We ran HSE on La2Pd6Zn (P-3m1) and found that its calculated band gap is 0.00 eV.